First-principles data

Q: What does DFT-HSE06 give for interstitial hydrogen in low-density amorphous InGaZnO4 (4.75 g/cm³) (remark: a learned potential made the glass; not checked against measurements; in r2SCAN it would probably ionise first at some sites; a larger cell would probably lower r2SCAN's barrier at some sites)?
A: The standard deviation over sites of the lowest single-hop barrier, charge -1, from H on metal to a hydroxyl is 0.43 eV.